DFT results

## NiV₃Ta₂ (space group R-3m)
r²SCAN results
remark: without LO-TO splitting
highest-frequency Γ mode without LO–TO splitting: 365 cm-1

## Zn₄CdSSe₄ (space group R3m)
Stillinger-Weber (force field) results
bulk modulus B0: 67 GPa

## Zn₄CdTe₅ (space group Imm2)
Stillinger-Weber (force field) results
remark: without LO-TO splitting
highest-frequency Γ mode without LO–TO splitting: 276 cm-1

## Y2ZnIn (space group P4/mmm), +2.4% uniaxial strain along [001]
MACE-MPA-0 (machine-learned potential) results
frequency of the lowest Γ-point optical mode (negative values denote imaginary frequencies): 87.99 cm-1